Computed values

## W2SnTe2S2Se2 (P1, no. 1)
r2SCAN+rVV10 results
remark: doubtful: it includes the strain energy of another functional's geometry
excess enthalpy over a mechanical mixture of Cm W2SnS4Se2 and Cm W2SnTe4Se2: 14.59 meV per atom